First-principles data

At the rev-vdW-DF2 level, WO(OH)Cl2 adsorbed on W(110) (remark: some starts fell apart, so it may be short-lived) shows a shortest W(adsorbate)–W(surface) bond length of 2.58 Å, a shortest adsorbate-to-substrate Cl–W bond distance of 2.50 Å, a shortest adsorbate-to-substrate O–W bond distance of 1.95 Å, a d_W–Cl of the adsorbed species of 2.44 Å, a d_W–O of the adsorbed species of 1.90 Å and a d_O–H of the adsorbed species of 0.97 Å.
According to r²SCAN on r²SCAN+rVV10 geometries, one CH4 molecule in amorphous SiO2 of low density (remark: not checked against measurements; the glass is a bond-switching model) has a permeation energy barrier ΔE$_{perm}$ (top of the easiest pathway through the glass, with the free gas as zero), median value for 5 cells of 0.33 eV and a 5-cell median of the bottleneck energy on the easiest diffusion path through the glass, relative to the most stable site of 0.46 eV.
At the rev-vdW-DF2 level, AlMeCl2 adsorbed on TiN(111), with a full layer of NH in the places of the next N (non-dissociative adsorption, θ = 1.08 nm⁻²) (remark: not checked against measurements; an idealized termination; counts from the monomer, though the vapour can be largely dimers) shows a ΔE$_{ads}$ (negative means binding) of -1.48 eV.
According to ωB97X-D3(BJ), gaseous BiF4⁻ (singlet, anion of: bismuth tetrafluoride) has a ZPE of 0.161 eV, an ω$_{min}$ (harmonic) of 71 cm-1 and a highest harmonic frequency ω$_{max}$ of 551 cm-1.
At the HSE06 (partly with r²SCAN force constants) + T-matrix level, $\mathrm{Fe_{i}}$ in MgO (defect charge +2, spin magnetic moment 4 μ$_{B}$) (remark: not checked against measurements; the defect's scattering is probably a little low; a weak resonance can come from the cell's size; leaves out scattering by the defect's spin or reorientation) shows a ν$_{res}$ for phonon scattering of 1.7 THz.
According to ωB97M-V//r²SCAN+rVV10, CH$_{3}$F on fluorinated α-Al$_{2}$O$_{3}$(0001), bridging F density 15.3 × 10¹⁴ cm⁻² (non-dissociative adsorption, θ = 0.73 nm⁻²) (remark: not checked against measurements) has a ΔE$_{ads}$ (negative means binding) of -0.20 eV.
At the optB88-vdW//rev-vdW-DF2 level, SiH2Cl adsorbed on Si-terminated CoSi2(111) precovered with 4.0 (Cp) per nm² (1.49 nm² cell) (remark: the same calculation in rev-vdW-DF2 missed its lab check on clean surfaces; the surface itself rearranges) shows an energy of formation from SiH$_{4}$(g), HCl(g) and H$_{2}$(g) of -1.39 eV.
At the scalar-relativistic MP2 level, a single gas-phase pair of neutral Ne and Pt atoms (lowest-energy electronic solution found, head-on encounter, energy as E$_{CM}$) (remark: not checked against measurements) shows a r$_{min}$ at 300 eV of 0.740 Å, a r$_{min}$ at 1000 eV of 0.524 Å and a r$_{min}$ at 3000 eV of 0.3583 Å.
According to r²SCAN+rVV10, the band of the bend of OH bonded to two Sn (the higher in wavenumber of 2 such; 6 modes per cell) on hydroxylated rutile SnO2(110), with 4.7 terminal OH and 4.7 bridging OH per nm² (1.3 nm² supercell) (remark: such values missed their lab check in r2SCAN+rVV10) has a harmonic wavenumber of the lowest mode in the band of 1186 cm-1 and an upper end of the band's harmonic frequency range of 1239 cm-1.
At the LDA on r²SCAN+rVV10 geometries level, a substrate-free ZrO$_{2}$ film 7 cation layers thick, cut parallel to the (100) plane of the tetragonal P42/nmc crystal (clean slab, indexed to a 3.6 × 3.6 × 5.2 Å bulk cell) (remark: not checked against measurements) shows a surface energy σ (mean of both faces) of 1.6 J/m^2, an E$_{rel}$ (reference: bulk monoclinic P21/c) of 597.1 meV per cation, a bulk energy difference ΔE, parent phase minus monoclinic (P21/c) phase of 54.7 meV per cation and an absolute vacuum-level difference between the two surfaces of 0.01 eV.
According to HSE06, $\mathrm{Ge_{Si}}$–$\mathrm{V_{N}}$ in beta-Si$_{3}$N$_{4}$ (nitrogen site having 3 silicon neighbours, mean distance 1.73 Å, excess of spin-up over spin-down worth 1 μB at charge 0 and 0 μB at charge -1, charge -1 relaxed to a metastable form) (remark: such energies were too low in their lab check) has a vertical emission energy for recombination of a conduction band electron with the defect in charge state 0 of 1.71 eV, a vertical electron photoionization energy of the defect in charge state -1 of 3.84 eV, a photon energy of vertical emission on hole capture at charge -1, if radiative of 1.92 eV and a vertical optical ionization energy, hole to the valence band, initial charge state 0 of 4.05 eV.
According to scalar-relativistic r²SCAN, an isolated pair of neutral In and W atoms (lowest electronic state found, spin-unrestricted) has a ⟨S²⟩(R = 0.9 Å) of 0.77, a ⟨S²⟩(R = 1 Å) of 3.76, a ⟨S²⟩(R = 1.1 Å) of 3.76, a ⟨S²⟩(R = 1.2 Å) of 3.76, a ⟨S²⟩(R = 1.3 Å) of 3.78 and a ⟨S²⟩(R = 1.4 Å) of 3.90.
At the RPBE level, a regular Al-O bond near the interface of amorphous HfO2 on amorphous Al2O3 (0.3 Å into the amorphous Al2O3 from interface 2, total charge 0, reaction: Al-O + H2O → Al-OH + H-O) (remark: one path at one site in one model; not checked against measurements) shows a forward energy barrier of 1.06 eV, a reverse energy barrier of 0.10 eV and an energy of reaction (final minus initial state) of 0.96 eV.
At the harmonic transition-state theory on r²SCAN+rVV10//rev-vdW-DF2 level, CHNH* → HCN* + H* on Si/Ti-terminated Ti$_{5}$Si$_{3}$(0001) (remark: the same calculation in rev-vdW-DF2 missed its lab check on barriers; run without spin, with rev-vdW-DF2's change with spin added; the program warned about an electronic state) shows a decadic logarithm of the forward rate coefficient in s⁻¹ at 200 °C of 6.3, a decadic logarithm of the forward rate coefficient in s⁻¹ at 300 °C of 7.6, a decadic logarithm of the forward rate coefficient in s⁻¹ at 400 °C of 8.4 and a log10 of the site-normalized backward rate constant in s⁻¹ at unit coverages, 300 °C of -9.2.
According to r²SCAN+rVV10, tetragonal (P42/nmc) ZrO2 with Ca on 6.25% of the cation sites and compensating vacancies on 3.12% of the O sites (clamped to the polar phase's (111) plane at -2% biaxial strain, in its own lowest orientation, one quasi-random Zr30Ca2O62 cell) (remark: not checked against measurements; the tetragonal cell is distorted, and is tetragonal only on average) has an average high-frequency dielectric constant ε$_{∞}$ of 4.96.
According to r²SCAN-D4/SMD//B3LYP-D4, Si–O bond cleavage in Si(OSiH$_{3}$)F$_{2}$-OSiH$_{3}$ (SiO$_{2}$ cluster model) by acetic acid in aqueous solution (associative pathway, 3 additional explicit waters, etchant concentration 1 mol/L) (remark: this method missed its lab check) has a ΔG$_{RC}$ relative to isolated reactants (T = 25 °C) of 27.4 kJ/mol, a Gibbs free energy of the intermediate (adduct) relative to the separated reactants at 25 °C of 41.4 kJ/mol, a free energy of the second transition state (Si–O bond breaking and 2 hydrogen transfers) with respect to the isolated reactants at 25 °C of 77.9 kJ/mol and a G(product complex) − G(separated reactants) at 25 °C of 54.1 kJ/mol.
According to r²SCAN+rVV10//rev-vdW-DF2, the surface reaction CH$_{3}$C(CH$_{2}$)(CH$_{3}$)NH$_{2}$_ads → CH$_{3}$C(CH)(CH$_{3}$)NH$_{2}$_ads + H_ads on single-crystal Rh(111) (remark: the same calculation in rev-vdW-DF2 missed its lab check; the slab's lower magnetic state isn't used) has a forward activation barrier from the adsorbed reactant of 0.29 eV.
According to HSE06 on r²SCAN geometries, an O atom (bonded to 1 In and 2 Ga at 1.83 to 2.26 Å) in amorphous In-Ga-Zn oxide (In:Ga:Zn = 2:2:1) (defect-free, quenched sample 2) (remark: such values missed their lab check; a learned potential made the glass) has a ¹⁷O NMR quadrupolar coupling parameter C_Q of 6.09 MHz.
At the B2GP-PLYP-D3(BJ)//ωB97X-D3(BJ) level, the vapor-phase ion-pair formation reaction [AlBr$_{3}$]2 + e⁻ → [AlBr$_{3}$]⁺ + [AlBr$_{3}$]⁻ + e⁻ (remark: not checked against measurements) shows a reaction threshold energy from thermochemistry at 0 K of 10.21 eV.
According to ωB97M-V/SMD//B3LYP-D4, the first intermediate in the aqueous cleavage of the B-O bond of B(OH)2-OSi(OH)3 (a cluster model of borosilicate glass) by HF with HCl (3 further explicit waters, etchant at 1 mol/L, its parts already together, associative path; at this point: adduct) has a B–O(leaving group) Wiberg bond index of 0.70, an IAO atomic charge at the B centre of 0.95 e, an IAO atomic charge on the departing O atom of -0.90 e and a Wiberg index of the B–F bond just formed of 0.68.
At the optB88-vdW on rev-vdW-DF2 geometries level, an ordered monolayer of the thiol C2H6S (R-SH → RS* + ½ H2, R = ethyl) on bare Ag(111) (3.97 molecules per nm², 2 per cell) (remark: this kind of calculation missed its lab check; without the metal adatoms that real thiolates bind; such changes were mostly too negative; noisy by about 0.05 eV) shows a work-function modification Δϕ due to the coating of -0.56 eV.
At the r²SCAN+rVV10 level, a stack of amorphous Al2O3 on monolayer WSe2 (interface no. 2) (remark: one small model of the interface; the same calculation in HSE06 missed its lab check) shows a valence band offset (VBM of monolayer WSe2 less that of amorphous Al2O3) of 1.53 eV and a conduction band offset (CBM of amorphous Al2O3 less that of monolayer WSe2) of 1.36 eV.
At the HSE06 level, F interstitial in amorphous In-Ga-Zn-O (In:Ga:Zn = 1:3:2) (fluoride site in the -1 state, F–cation distances 2.04 Å (Zn), 2.22 Å (In), 2.23 Å (In), E$_{F}$ at the CB edge, vs. ½F$_{2}$) (remark: a learned potential made the glass; not checked against measurements; one site in one model) shows an E$_{f}$ (q = -1) of -3.46 eV.
At the r²SCAN + spin-orbit coupling level, NiRhP (space group P$\bar{6}$2m, #189) (relaxed using the r2SCAN functional) shows a (ρ₀λ)_a, constant mean free path of 18.5 ×10⁻¹⁶ Ω m², a ρλ along the c axis at constant λ of 18.5 ×10⁻¹⁶ Ω m² and a ratio λ/⟨σ⟩ of mean free path to direction-averaged conductivity (constant λ) of 18.5 ×10⁻¹⁶ Ω m².
According to rev-vdW-DF2, the reaction cyclo[C(CH2CH3)CH2CH2CHCH]* → EtCpH* + H* on Ni(111) (EtCpH: 1-ethylcyclopentadiene) has a C-H bond length in the transition state (breaking bond) of 1.42 Å, a magnitude of the imaginary frequency at the transition state in the rigid-slab approximation of 677 cm-1, a net Bader charge of the adsorbate at the transition state of -0.31 e and a zero-point energy correction to the forward activation energy of -0.14 eV.
At the ωB97M-V//r²SCAN+rVV10 level, the reaction [C2H5O]* + HfCp(NMe2)3 → NMe2* + [C2H5O]Hf(C5H5)(NMe2)2 (HfCp(NMe2)3 = (cyclopentadienyl)tris(dimethylamido)hafnium) at a full inhibitor layer of ethanol (bound by EtOH + OH* → C2H5O* + H2O; 5.9 per nm²), less one molecule per cell, on amorphous HfO2 with 6.7 OH per nm² (1.19 nm² cell) (remark: not checked against measurements; a higher saddle may lie on the way; from a constrained structure, not a true saddle; one patch of a glass that a learned potential made; the constraint may raise the top) shows a transition-state energy relative to the separated reactants of 1.62 eV and a transition-state energy relative to the adsorbed state of 2.70 eV.
According to transition-state theory on rev-vdW-DF2//r²SCAN+rVV10, the reaction O-H* + MoO2Cl2 → O-MoO2Cl* + HCl (first ligand exchange) on 4H-SiC(0001), with one OH on each top Si atom (surface cell area 0.98 nm²) (remark: r2SCAN+rVV10 missed its lab check on barriers; a higher saddle may lie on the way; on the hexagonally stacked one of this polytype's two terraces) has a log10 of the reaction rate per free site in s⁻¹ from the gas at 1 Torr and 100 °C of -6.1, a log10 of the reaction rate per free site in s⁻¹ from the gas at 1 Torr and 200 °C of -5.0, a log10 of the reaction rate per free site in s⁻¹ from the gas at 1 Torr and 300 °C of -4.3, a log10 of the reaction rate per free site in s⁻¹ from the gas at 1 Torr and 400 °C of -3.8, a log10 of the surface reaction rate constant in s⁻¹, starting from the adsorbed state, at 100 °C of 1.9 and a log10 of the surface reaction rate constant in s⁻¹, starting from the adsorbed state, at 200 °C of 3.8.
According to optB88-vdW//rev-vdW-DF2, the reaction SiI* → I* + Si* on Mo(321) (remark: not checked against measurements) has a reaction energy E$_{rxn}$, non-interacting separate adsorbates of -2.17 eV.
According to B2GP-PLYP-D3(BJ)//ωB97X-D3(BJ), gaseous NbFCl⁻ (triplet, anion of: chlorofluoroniobium) (remark: a ground state's spin is unsure) has a relative electronic energy of the quintet state (triplet = 0) of 0.31 eV.
At the r2SCAN level, a free-standing (111) nanofilm (thickness 1.24 nm) of Cu (space group Fm$\bar{3}$m, #225) (6 layers of atoms, upper face decorated with ordered nitrogen adatoms (9 nm⁻²), J ∥ [10$\bar{1}$], T = 300 K, decomposed by projected weight in spheres around the atoms) (remark: the adsorbed layer is unstable against desorbing as molecules) shows a fraction of the ballistic conductance carried by layer 6 from the top of 14.9 %.
At the PBEsol ΔSCF on r²SCAN+rVV10 geometries level, a Zr atom (bonded to 4 Cl, and to Ru of the surface) of intact adsorbed ZrCl4 on bare Ru(0001) surface (at a coverage of 0.99/nm²) (remark: not checked against measurements; less sure for a transition metal in a compound) shows an E$_{B}$(Zr 3d5/2) + Φ(adsorbate-free surface) − E$_{B}$(Zr 3d5/2 of Zr bonded to 4 Cl in gas-phase ZrCl$_{4}$) of -3.84 eV.
According to r²SCAN on r²SCAN+rVV10 geometries, a free-standing (111) film of 4 cation layers cut from polar orthorhombic (Pca21) Hf0.5Zr0.5O2 (polar axis c, Hf and Zr in alternate planes, with 4 H2O taken up on each face and 1 × (H⁺ taken off on the positive face and H⁺ added on the negative face) per 45 Å² cell) (remark: not checked against measurements) has a surface energy σ (mean of both faces, relative to the crystal and free H2O at 0 K) of -0.3 J/m^2, an energy above the monoclinic bulk (space group P21/c), with H$_{2}$O referenced to the free molecule at 0 K of -59.1 meV per cation, a bulk energy difference ΔE, parent phase minus monoclinic (P21/c) phase of 54.6 meV per cation and a reaction energy per cell of the bare film taking up H$_{2}$O (negative when exothermic) of -9.662 eV.